Task: estimate the r2SCAN meta-GGA result for a Zn atom (bonded to 4 O; 3.29 Å from the defect) at an O vacancy (charge 0; the missing O was bonded to 2 Ga and 2 Zn; nearest metals Ga at 1.5 Å, Ga at 1.6 Å, Zn at 2.5 Å, Zn at 3.3 Å and Zn at 3.6 Å) in amorphous InGaZnO4 of low density (5.24 g/cm³) (remark: such values missed their lab check; a learned potential made the glass).
Answer: ⁶⁷Zn quadrupolar coupling constant C_Q 41.3 MHz and EFG tensor asymmetry 0.87